Computed values

We ran r2SCAN on V3C2 (space group R-3c, No. 167) and found that its plasma energy (a) is 2.8 eV and its plasma energy (c) is 5.0 eV.
When La2IrAu3Ge4 (space group P4mm) is calculated with r2SCAN, the plasma energy is 4.4 eV, the root mean square Fermi speed is 0.69 ×10⁶ m/s, the states of both spins at Fermi level is 0.32 per eV per atom, the electron phonon coupling lambda is 0.47, the transport electron phonon coupling is 0.47 and the phonon energy below which half of the transport coupling lies is 8.6 meV.
When Ba3Ga4Si2 (space group C2/m, No. 12) is calculated with r2SCAN, the plasma energy is 2.4 eV, the root mean square Fermi speed is 0.37 ×10⁶ m/s, the states of both spins at Fermi level is 0.46 per eV per atom, the electron phonon coupling lambda is 0.67, the transport electron phonon coupling is 0.71 and the phonon energy below which half of the transport coupling lies is 9.2 meV.
When SrNi2P2 (space group I4/mmm, No. 139) is calculated with r2SCAN, the plasma energy is 4.9 eV, the root mean square Fermi speed is 0.52 ×10⁶ m/s, the coupling weighted logarithmic mean phonon energy is 16 meV, the coupling weighted root mean square phonon energy is 21 meV, the lambda times mean square phonon energy is 280 meV² and the phonon energy below which half of lambda lies is 14 meV.
We ran r2SCAN on Lu3NiGa5 (space group P-62m, No. 189) and found that its plasma energy (a) is 3.0 eV and its plasma energy (c) is 3.1 eV.
When ScAlGe (space group Cmcm, No. 63) is calculated with r2SCAN, the plasma energy (a) is 4.6 eV, the plasma energy (b) is 3.5 eV and the plasma energy (c) is 4.0 eV.
We ran r2SCAN on SmNi4Si (space group Cmmm, No. 65) and found that its plasma energy is 4.4 eV, its root mean square Fermi speed is 0.40 ×10⁶ m/s, its states of both spins at Fermi level is 0.62 per eV per atom, its electron phonon coupling lambda is 0.29, its transport electron phonon coupling is 0.30 and its phonon energy below which half of the transport coupling lies is 19 meV.
We ran r2SCAN on monoclinic Pt3Si and found that its plasma energy is 2.3 eV, its root mean square Fermi speed is 0.45 ×10⁶ m/s, its states of both spins at Fermi level is 0.15 per eV per atom, its electron phonon coupling lambda is 0.13, its transport electron phonon coupling is 0.13 and its phonon energy below which half of the transport coupling lies is 11 meV.